Simulation summary

CH₃O_ad on the rhodium (211) facet already bearing Cp ligands at a surface density of 1.7 nm⁻², 1.78 nm² of surface per periodic cell | optB88-vdW//rev-vdW-DF2 (remark: the same calculation in rev-vdW-DF2 missed its lab check on clean surfaces; the search may have missed a lower arrangement of the layer) | formation energy (against CH4(g), H2O(g) and H2(g)): 0.35 eV
SiH3 adsorbed on Si-terminated Mo3Si(110) precovered with 3.7 PF3 per nm², 1.35 nm² cell | RPBE//rev-vdW-DF2 (remark: the same calculation in rev-vdW-DF2 missed its lab check on clean surfaces) | formation energy (against SiH4(g) and H2(g)): -0.03 eV | change in adsorption energy from the clean surface (positive if weaker): 0.65 eV
adsorbed CH₃CH(CH₂)N on Co/Si-terminated CoSi₂(110) | r2SCAN+rVV10//rev-vdW-DF2 (remark: the same calculation in rev-vdW-DF2 missed its lab check) | formation energy (against CH4(g), NH3(g) and H2(g)): 1.79 eV
Ti on Si's site near the interface of pseudomorphic Si0.75Ge0.25 on Si(001), 2.0 Å into the Si from interface 1, at a site bonded to 4 Si, Fermi level at the VBM of Si0.75Ge0.25, against hcp Ti and Si | HSE06 hybrid DFT (remark: one site in one model; a hybrid's energy for a metal is a doubtful reference; not checked against measurements) | formation energy (charge 0): 2.11 eV | formation energy (charge -1): 2.76 eV
O interstitial defect near the interface between SiO₂ and the underlying Si₃N₄, 5.8 Å into the amorphous SiO2 from interface 1, bonded to 1 O + 1 Si at charge 0, bonded to 2 Si at charge -2, Fermi level at the VBM of amorphous Si3N4, against O2 molecules | HSE06 hybrid DFT (remark: one site in one model; its depth differs with its charge; not checked against measurements) | formation energy (charge -1): 3.01 eV
interstitial F in amorphous Ga2O3, at a site where it rests at charge -1 as a fluoride ion, with F bonded to Ga at 1.86 Å, Ga at 1.99 Å, Fermi level at the conduction band minimum, against ½F2 | r2SCAN meta-GGA (remark: a learned potential made the glass; not checked against measurements; one site in one model) | formation energy (charge -1): -4.05 eV
Ni(Me-amd) adsorbed on Al-terminated NiAl(100), Me-amd: N,N'-dimethylacetamidinate | r2SCAN+rVV10//rev-vdW-DF2 (remark: the same calculation in rev-vdW-DF2 missed its lab check) | formation energy (against Ni(s), CH4(g), NH3(g) and H2(g)): 2.20 eV
N replacing O near the interface of an amorphous Al₂O₃ layer on amorphous InGa₃Zn₂O₈, 1.1 Å into the amorphous InGa3Zn2O8 from interface 1, at a site bonded to 2 Ga + 1 In, Fermi level at the VBM of amorphous InGa3Zn2O8, against N2 molecules and O2 molecules | r2SCAN meta-GGA (remark: one site in one model; includes a wider rearrangement of the stack; not converged with the cell's size; an unsure charge correction; its depth differs with its charge; not checked against measurements) | formation energy (charge +4): -0.20 eV
Ga on Si's site near the interface of Si3N4 on the polar faces of Al0.25Ga0.75N, 2.8 Å into the amorphous Si3N4 from interface 2, the N face, (000-1), of Al0.25Ga0.75N against Si3N4, at a site bonded to 4 N, Fermi level at the VBM of Al0.25Ga0.75N, against α-Ga and Si | r2SCAN meta-GGA (remark: one site in one model; not checked against measurements) | formation energy (charge -2): 6.19 eV
one N atom replacing one O atom in amorphous In-Ga-Zn oxide (In:Ga:Zn atomic ratio 1:1:4), O site, bond lengths before defect formation: 1.83 Å to Ga, 1.98 Å to Zn, 2.05 Å to In, ε_F at CBM, vs. ½N₂ and ½O₂ | HSE06 (relaxed in HSE06) (remark: a learned potential made the glass; not checked against measurements, and a related check on crystals missed; one site in one model; includes a lasting rearrangement of the glass) | formation energy (charge +1): 4.95 eV
CCHCH₂CHCCHCH₂CO/Pt(111) adsorption system | RPBE//rev-vdW-DF2 (remark: the same calculation in rev-vdW-DF2 missed its lab check) | formation energy (against CH4(g), H2O(g) and H2(g)): 10.67 eV
carbon at an interstitial site near the interface of nitrided SiO₂ with the polar basal faces of 4H-SiC, 5.4 Å into the 4H-SiC from interface 2, the C face, (000-1), of 4H-SiC against nitrided SiO2, bonded to 1 C + 2 Si at charge +2, bonded to 4 Si at charge -2, Fermi level at the VBM of 4H-SiC, against graphite | HISS (remark: one site in one model; the defect moves or rebonds away from this site; its depth differs with its charge; not checked against measurements) | formation energy (charge -2): 13.01 eV
atomic H adsorbed on Al/Co-terminated CoAl(110) precovered with 14.3 Al per nm², 0.91 nm² of surface per periodic cell | rev-vdW-DF2 (remark: this method missed its lab check on clean surfaces) | formation energy (against H2(g)): -0.45 eV | change in adsorption energy from the clean surface (positive if weaker): 0.29 eV
SiH₃ adsorbed on Ir(211) with an F precoverage of 12.8 nm⁻², 1.09 nm² of surface per periodic cell | RPBE//rev-vdW-DF2 (remark: the same calculation in rev-vdW-DF2 missed its lab check on clean surfaces; the layer rearranges into a higher form than its reference, and a lower one may exist; a pose with a barely broken bond is lower; an adsorbed state may be short-lived) | formation energy (against SiH4(g) and H2(g)): -0.01 eV
silicon vacancy close to the Si(001)/Al₂O₃ interface, upper Si(001)/Al₂O₃ interface 1, 8.6 Å into the Si, site with 4 Si bonding partners, E_F at the VBM of Si, against Si | HSE06 hybrid DFT (remark: one site in one model; a nearby site is lower; a lower state of another sort isn't counted; not checked against measurements) | formation energy (charge +2): 4.17 eV | formation energy (charge +1): 3.88 eV | formation energy (charge 0): 4.06 eV
atomic N on MeCp/Ru(0001) (1.9 MeCp per nm²), 1.59 nm² of surface per periodic cell | r2SCAN+rVV10//rev-vdW-DF2 (remark: the same calculation in rev-vdW-DF2 missed its lab check on clean surfaces) | formation energy (against NH3(g) and H2(g)): -0.38 eV
O vacancy near the interface of ZrO₂/SiO₂ on the (001) surface of Si, 1.7 Å into the amorphous SiO2 from interface 3, the second interface of SiO2 with ZrO2, at a site bonded to 2 Si, Fermi level at the VBM of Si, against O2 molecules | HSE06 hybrid DFT (remark: one site in one model; includes a wider rearrangement of the stack; not converged with the cell's size; not checked against measurements) | formation energy (charge +2): 5.46 eV
O-vacancy defect near the interface between HfO₂ and GaN(0001), 1.5 Å into amorphous HfO₂ from interface 2 (N face, (000-1), of GaN), site bonded to 3 Hf, E_F at the GaN VBM, relative to O₂ molecules | r2SCAN meta-GGA (remark: one site in one model; the defect moves or rebonds away from this site; not checked against measurements) | formation energy (charge 0): 6.03 eV
adsorbed Hf(HI)NI₃ on Hf/N-terminated HfN(100) | rev-vdW-DF2 (remark: this method missed its lab check) | formation energy (against Hf(s), HI(g), NH3(g) and H2(g)): -8.71 eV
Sc(CH3C(O)CHC(CH2)O)(acac) adsorbed on Sc/Si-terminated ScSi(010) (axes c < a < b), acac: acetylacetonate | rev-vdW-DF2 (remark: this method missed its lab check) | formation energy (against Sc(s), CH4(g), H2O(g) and H2(g)): 1.62 eV
interstitial O in amorphous InGaZnO4 of low density (5.53 g/cm³), at a site where it rests at charge 0 as a peroxide ion, with O bonded to Zn at 2.00 Å, In at 2.16 Å, and O bonded to Zn at 2.06 Å, Zn at 2.11 Å, In at 2.28 Å, Fermi level at the conduction band minimum, against ½O2 | HISS (remark: a learned potential made the glass; not checked against measurements, and a related check on crystals missed; one site in one model; includes a lasting rearrangement of the glass) | formation energy (charge -2): -1.86 eV
Ta on Hf's site near the interface of monoclinic HfO2(001) on amorphous SiO2, 1.0 Å into the monoclinic HfO2 from interface 2, at a site bonded to 7 O, Fermi level at the VBM of monoclinic HfO2, against bcc Ta and hcp Hf | HISS (remark: one site in one model; a hybrid's energy for a metal is a doubtful reference; not checked against measurements) | formation energy (charge +1): -2.01 eV | formation energy (charge 0): 3.39 eV | formation energy (charge -1): 9.85 eV
AlH(CH3) adsorbed on Al/Sc-terminated Al3Sc(111) precovered with 4.3 N(CH3)2 per nm², 1.16 nm² cell | r2SCAN+rVV10//rev-vdW-DF2 (remark: the same calculation in rev-vdW-DF2 missed its lab check on clean surfaces; the layer rearranges into a higher form than its reference, and a lower one may exist) | formation energy (against Al(s) and CH4(g)): -0.42 eV
SiH₂I on Ni/Si-terminated NiSi(111) in the presence of preadsorbed CH₂CHCH₂ (1.7 × 10¹⁴ cm⁻²), 1.16 nm² of surface per periodic cell | optB88-vdW//rev-vdW-DF2 (remark: the same calculation in rev-vdW-DF2 missed its lab check on clean surfaces) | formation energy (against SiH4(g), HI(g) and H2(g)): -1.89 eV | change in adsorption energy from the clean surface (positive if weaker): -0.01 eV
interstitial O near the interface of Hf0.5Zr0.5O2/SiO2 on Si(001), 0.1 Å into the Si from interface 4, the lower (001) face of Si against SiO2, bonded to 2 Si at charge 0, bonded to 2 Si at charge -2, Fermi level at the VBM of Si, against O2 molecules | r2SCAN meta-GGA (remark: one site in one model; the defect moves or rebonds away from this site; not checked against measurements) | formation energy (charge 0): -4.38 eV
Hf on Zn's site near the interface of amorphous HfO2 on amorphous InGaZn4O7, 2.1 Å into the amorphous InGaZn4O7 from interface 1, at a site bonded to 4 O, Fermi level at the VBM of amorphous InGaZn4O7, against hcp Hf and hcp Zn | r2SCAN meta-GGA (remark: one site in one model; not converged with the cell's size; not checked against measurements) | formation energy (charge +2): -9.06 eV
atomic hydrogen adsorbed on molybdenum (321) with C₆H₆ preadsorbed at 1.8 per nm², 1.67 nm² of surface per periodic cell | optB88-vdW//rev-vdW-DF2 (remark: the same calculation in rev-vdW-DF2 missed its lab check on clean surfaces) | formation energy (against H2(g)): -0.74 eV
O interstitial in amorphous In-Ga-Zn-O (In:Ga:Zn = 3:2:1), at a site where it rests at charge 0 as a peroxide ion, with O bonded to Ga at 1.89 Å, Ga at 2.06 Å, and O bonded to Ga at 2.08 Å, In at 2.15 Å, In at 2.34 Å, Fermi level at the conduction band minimum, against ½O2 | r2SCAN meta-GGA (remark: a learned potential made the glass; not checked against measurements, and a related check on crystals missed; one site in one model) | formation energy (charge -2): -0.78 eV
interstitial O in amorphous Ga-Zn oxide (Ga:Zn = 1:5), at a site where it rests at charge 0 as a peroxide ion, with O bonded to Zn at 2.02 Å, Zn at 2.03 Å, Zn at 2.10 Å, and O bonded to Zn at 1.96 Å, Zn at 2.16 Å, Fermi level at the conduction band minimum, against ½O2 | r2SCAN meta-GGA (remark: a learned potential made the glass; not checked against measurements, and a related check on crystals missed; one site in one model) | formation energy (charge 0): 0.67 eV
Pt(PF3) adsorbed on Si-terminated PtSi(011) (axes b < a < c) precovered with 10.1 Si per nm², 1.58 nm² cell | optB88-vdW//rev-vdW-DF2 (remark: the same calculation in rev-vdW-DF2 missed its lab check on clean surfaces) | formation energy (against Pt(s), HF(g), PH3(g) and H2(g)): -3.75 eV | change in adsorption energy from the clean surface (positive if weaker): -0.85 eV
interstitial O in amorphous In-Ga-Zn oxide (In:Ga:Zn = 10:1:1), mean over sites, Fermi level at the conduction band minimum, against ½O2 | HSE06 (relaxed in HSE06) (remark: a learned potential made the glass; not checked against measurements, and a related check on crystals missed) | formation energy (charge -2): -0.35 eV
SiHI on Ru/Si-terminated CsCl-type RuSi(110) precovered with 14.4 Si atoms per square nanometre, 0.97 nm² of surface per periodic cell | r2SCAN+rVV10//rev-vdW-DF2 (remark: the same calculation in rev-vdW-DF2 missed its lab check on clean surfaces; the surface itself rearranges) | formation energy (against SiH4(g), HI(g) and H2(g)): -1.24 eV | change in adsorption energy from the clean surface (positive if weaker): 0.63 eV